DFT results

gas-phase dissociative ionization e⁻ + CF3CH=CHCF3 → CF3CHCH + CF3⁺ + 2 e⁻, parent molecule: (E)-1,1,1,4,4,4-hexafluoro-2-butene by CCSD(T)//ωB97X-D3(BJ) → thermochemical threshold energy at 0 K 13.71 eV
gas-phase dissociative electron attachment e⁻ + HNEt2 → CH3CH2NHCH2CH2 + H⁻, parent molecule: diethylamine by r2SCAN-D4//ωB97X-D3(BJ) (remark: not checked against measurements) → thermochemical threshold energy at 0 K 3.40 eV
appearance of H⁺ from gaseous RuH(CO)3 under electron impact (co-products: Ru(CO)3 + 2 e⁻) by B2GP-PLYP-D3(BJ)//ωB97X-D3(BJ) (remark: not checked against measurements) → thermochemical threshold energy at 0 K 15.89 eV
the gas-phase ion-pair formation e⁻ + BFCl2 → BCl2⁺ + F⁻ + e⁻ by B2GP-PLYP-D3(BJ)//ωB97X-D3(BJ) (remark: not checked against measurements) → thermochemical threshold energy at 0 K 10.98 eV
I⁻ production by DEA to gas-phase GeF3I with GeF3 as the neutral fragment by B2GP-PLYP-D3(BJ)//ωB97X-D3(BJ) (remark: not checked against measurements) → thermochemical threshold energy at 0 K -0.15 eV
gas-phase dissociative electron attachment e⁻ + Mo(EtCp)2H2 → Mo(EtCp)H2⁻ + EtCp by PBE0-D3(BJ)//ωB97X-D3(BJ) (remark: not checked against measurements; the double hybrid and the other functionals disagree; a ground state's spin is unsure) → thermochemical threshold energy at 0 K 3.84 eV
the gas-phase dissociative ionization e⁻ + AlMe2(StBu) → AlMe2⁺ + StBu + 2 e⁻ by r2SCAN-D4//ωB97X-D3(BJ) (remark: not checked against measurements) → thermochemical threshold energy at 0 K 10.08 eV
dissociative electron ionisation of isolated Zr(NH2)4 (products: Zr(NH2)3, NH2⁺, 2 e⁻) by PBE0-D3(BJ)//ωB97X-D3(BJ) (remark: not checked against measurements) → thermochemical threshold energy at 0 K 15.19 eV
YCl2⁺ + Cl + 2e⁻ channel in electron ionization of gaseous YCl3 by PBE0-D3(BJ)//ωB97X-D3(BJ) (remark: not checked against measurements) → thermochemical threshold energy at 0 K 11.81 eV
dissociative electron ionisation of isolated Pt(CO)4 (products: Pt(CO)3, CO⁺, 2 e⁻) by ωB97M-V//ωB97X-D3(BJ) (remark: not checked against measurements) → thermochemical threshold energy at 0 K 14.80 eV
the gas-phase dissociative ionization e⁻ + ZnH(OEt) → ZnH⁺ + OEt + 2 e⁻ by r2SCAN-D4//ωB97X-D3(BJ) (remark: not checked against measurements; a structure keeps a stray imaginary mode) → thermochemical threshold energy at 0 K 11.62 eV
the gas-phase dissociative ionization e⁻ + YCl3(OH2) → YCl2(OH2) + Cl⁺ + 2 e⁻ by r2SCAN-D4//ωB97X-D3(BJ) (remark: not checked against measurements) → thermochemical threshold energy at 0 K 18.59 eV
gas-phase ion-pair formation e⁻ + TaF5(NMe3) → TaF4(NMe3)⁺ + F⁻ + e⁻ by PBE0-D3(BJ)//ωB97X-D3(BJ) (remark: not checked against measurements) → thermochemical threshold energy at 0 K 8.95 eV
gas-phase dissociative electron attachment e⁻ + SnHEt2 → SnEt2⁻ + H by B2GP-PLYP-D3(BJ)//ωB97X-D3(BJ) (remark: not checked against measurements) → thermochemical threshold energy at 0 K 1.08 eV
gas-phase dissociative ionization e⁻ + GaCl(NEtMe) → GaCl + NEtMe⁺ (rearranged) + 2 e⁻ by CCSD(T)//ωB97X-D3(BJ) (remark: not checked against measurements) → thermochemical threshold energy at 0 K 6.11 eV
the gas-phase dissociative ionization e⁻ + Mo(EtCp)(CO)(NO) → Mo(EtCp)(NO) + CO⁺ + 2 e⁻ by PBE0-D3(BJ)//ωB97X-D3(BJ) (remark: not checked against measurements; the double hybrid and the other functionals disagree; a ground state's spin is unsure) → thermochemical threshold energy at 0 K 16.16 eV
gas-phase dissociative ionization e⁻ + TiCpMe → TiMe + Cp⁺ + 2 e⁻ by CCSD(T)//ωB97X-D3(BJ) (remark: not checked against measurements) → thermochemical threshold energy at 0 K 13.05 eV
gas-phase dissociative electron attachment e⁻ + StBu → (CH3)2CS + CH3⁻, parent molecule: tert-butanethiyl radical by PBE0-D3(BJ)//ωB97X-D3(BJ) (remark: not checked against measurements) → thermochemical threshold energy at 0 K 1.48 eV
gas-phase dissociative ionization e⁻ + Hdmap → (CH3)2NCH2CHCH3⁺ (rearranged) + OH + 2 e⁻, parent molecule: 1-dimethylamino-2-propanol by PBE0-D3(BJ)//ωB97X-D3(BJ) → thermochemical threshold energy at 0 K 8.82 eV
gas-phase ion-pair formation e⁻ + nBu → 1-C4H8⁺ + H⁻ + e⁻, parent molecule: butyl radical by r2SCAN-D4//ωB97X-D3(BJ) (remark: not checked against measurements) → thermochemical threshold energy at 0 K 10.05 eV
ion-pair production in the gas phase (e + GaCl(OH) → GaCl⁺ + OH⁻ + e) by CCSD(T)//ωB97X-D3(BJ) (remark: not checked against measurements) → thermochemical threshold energy at 0 K 10.22 eV
gas-phase dissociative ionization e⁻ + Au(PMe3) → Au⁺ + PMe3 + 2 e⁻ by PBE0-D3(BJ)//ωB97X-D3(BJ) (remark: not checked against measurements) → thermochemical threshold energy at 0 K 10.73 eV
gas-phase dissociative electron attachment e⁻ + MoO2Cl(NEt2) → MoOCl(NEt2)⁻ + O by r2SCAN-D4//ωB97X-D3(BJ) (remark: not checked against measurements) → thermochemical threshold energy at 0 K 5.67 eV
appearance of H⁺ from gaseous BHBr under electron impact (co-products: BBr + 2 e⁻) by CCSD(T)//ωB97X-D3(BJ) (remark: not checked against measurements) → thermochemical threshold energy at 0 K 16.26 eV
gas-phase ion-pair formation e⁻ + MoCpF → MoF⁺ + Cp⁻ + e⁻ by ωB97M-V//ωB97X-D3(BJ) (remark: not checked against measurements) → thermochemical threshold energy at 0 K 10.10 eV
process e⁻ + GaH3(C2H4) → GaH3⁻ + C2H4 (DEA, gas phase) by PBE0-D3(BJ)//ωB97X-D3(BJ) (remark: not checked against measurements) → thermochemical threshold energy at 0 K 0.03 eV
dissociative electron capture by gaseous RuClBr to give RuCl⁻ and atomic bromine by PBE0-D3(BJ)//ωB97X-D3(BJ) (remark: not checked against measurements) → thermochemical threshold energy at 0 K 2.14 eV
GaHCl⁺ + Cl + 2e⁻ channel in electron ionization of gaseous GaHCl2 by CCSD(T)//ωB97X-D3(BJ) (remark: not checked against measurements) → thermochemical threshold energy at 0 K 11.88 eV
gas-phase dissociative electron attachment e⁻ + Me2S → CH3SCH2⁻ (rearranged) + H, parent molecule: dimethyl sulfide by ωB97M-V//ωB97X-D3(BJ) (remark: not checked against measurements) → thermochemical threshold energy at 0 K 1.71 eV
the gas-phase ion-pair formation e⁻ + SnMe2(vinyl) → SnMe(vinyl)⁺ + CH3⁻ + e⁻ by CCSD(T)//ωB97X-D3(BJ) (remark: not checked against measurements) → thermochemical threshold energy at 0 K 9.32 eV
gas-phase DEA channel C2H5Cl + e⁻ → CH2Cl + CH3⁻, parent molecule: chloroethane by r2SCAN-D4//ωB97X-D3(BJ) (remark: not checked against measurements) → thermochemical threshold energy at 0 K 3.53 eV
HfF3(PH3)⁺ + F + 2e⁻ channel in electron ionization of gaseous HfF4(PH3) by r2SCAN-D4//ωB97X-D3(BJ) (remark: not checked against measurements) → thermochemical threshold energy at 0 K 13.03 eV